Simulation summary

wurtzite GaN, tungsten interstitial (W_i), M_tot = 1 μ_B at q = +1, M_tot = 0 μ_B at q = 0 | DFT-HSE06 (remark: the same atoms are lower as another defect; such values missed their lab check) | photoluminescence linewidth at 0 K for recombination of a valence-band hole with the defect in charge state 0 0.35 eV
p(2×2) asymmetric-dimer reconstruction of clean Si(100), C atom (bonded to 3 H and Ga; one of 3 alike) of intact adsorbed GaMe3, surface coverage 0.85 nm⁻² | PBEsol ΔSCF on r2SCAN+rVV10 geometries (remark: not checked against measurements; at best metastable, as a reacted form is lower) | C 1s binding energy shift with respect to C bound to 3 H and one Ga in gaseous trimethylgallium -2.24 eV